Simulation summary

## Na2CuBe3As3 (Imm2, #44)
HSEsol results
total magnetic moment per atom: 0.0 μ_B/atom

## Li2B4O7 (lithium tetraborate) (C2, #5)
GGA-PBE results
total magnetic moment per atom: 0.0 μ_B/atom

## Mg3PtAu2Al3 (P-62m, #189)
r²SCAN results
total magnetic moment per atom: 0.0 μ_B/atom

## LiBiPoI2 (R3m, #160)
r²SCAN results
total magnetic moment per atom: 0.0 μ_B/atom

## MgAu2O4 (I41, #80)
r²SCAN results
total magnetic moment per atom: 0.0 μ_B/atom

## YIn2 (Imma)
r²SCAN results
total magnetic moment per atom: 0.0 μ_B/atom

## NaAlS2 (Pna21, #33)
GGA-PBE results
total magnetic moment per atom: 0.0 μ_B/atom

## CsY2AsS2 (P-3m1, #164)
r²SCAN+rVV10 results
total magnetic moment per atom: 0.0 μ_B/atom

## Ti6Al2H (Fm-3m)
r²SCAN results
total magnetic moment per atom: 0.0 μ_B/atom

## Li2MgS2 (P-4m2)
HSE results
total magnetic moment per atom: 0.0 μ_B/atom

## Ti6PtGe (F4132)
r²SCAN results
total magnetic moment per atom: 0.0 μ_B/atom

## RbPd2O4 (P2/m, #10)
r²SCAN results
total magnetic moment per atom: 0.0 μ_B/atom

## SiNBr (Iba2, #45)
r²SCAN results
total magnetic moment per atom: 0.0 μ_B/atom

## Cs2Hg3F6 (I4/mmm)
r²SCAN results
total magnetic moment per atom: 0.0 μ_B/atom

## Li4ScMgBi3 (R3m, #160)
r²SCAN+rVV10 results
total magnetic moment per atom: 0.0 μ_B/atom

## PuMg2Si2 (I4/mmm, #139)
GGA-PBE results
total magnetic moment per atom: 0.0 μ_B/atom

## PbPtF6 (R-3m, #166)
HSE results
total magnetic moment per atom: 0.0 μ_B/atom

## AcNbO4 (P2/c, #13)
r²SCAN results
total magnetic moment per atom: 0.0 μ_B/atom

## TlZnVO4 (R3, #146)
r²SCAN results
total magnetic moment per atom: 0.0 μ_B/atom

## TlBi2O4Br (Pba2, #32)
r²SCAN+rVV10 results
total magnetic moment per atom: 0.0 μ_B/atom

## TlIn3Se4 (I422, #97)
r²SCAN results
total magnetic moment per atom: 0.0 μ_B/atom

## LiAg2TaTe4 (P-42m)
r²SCAN+rVV10 results
total magnetic moment per atom: 0.0 μ_B/atom

## Mn3Si (trimanganese silicide) (Pm-3n, #223)
GGA-PBE results
total magnetic moment per atom: 0.0 μ_B/atom

## ZnHfTeO6 (R3, #146)
r²SCANh results
total magnetic moment per atom: 0.0 μ_B/atom

## Cd3AsSe4I (P63mc)
r²SCAN+D4 results
total magnetic moment per atom: 0.0 μ_B/atom

## NaMnSb (P4/nmm, #129)
HSE results
total magnetic moment per atom: 0.0 μ_B/atom

## Bi2CoO5 (Cmc21)
r²SCAN+U results
total magnetic moment per atom: 0.0 μ_B/atom

## full-Heusler LiPd2Si
r²SCAN results
total magnetic moment per atom: 0.0 μ_B/atom

## LiNiCrF6 (P42nm, #102)
r²SCAN+U results
total magnetic moment per atom: 0.1 μ_B/atom

## K2NaCuGe4 (Pmmn, #59)
GGA-PBE results
total magnetic moment per atom: 0.0 μ_B/atom

## α-cobalt(II) iodide (P-3m1, #164)
r²SCAN+U results
total magnetic moment per atom: 0.0 μ_B/atom

## KSc2InSe4 (P-6m2, #187)
r²SCAN+rVV10 results
total magnetic moment per atom: 0.0 μ_B/atom